Crystal; Symmetry; Method; ΔHf [eV per atom]
infinite-layer CaCuO2; -; MACE-MPA-0 (machine-learned potential); -1.9
BeCdGeOS3; P1, no. 1; DFT-r2SCAN; -1.0
BaGe6Pd2Sr; Amm2, no. 38; SevenNet-l3i5 (machine-learned potential); -0.5
Cu4GeS3Se5SiZn2; P1, no. 1; PET-OMat-S (machine-learned potential); -0.4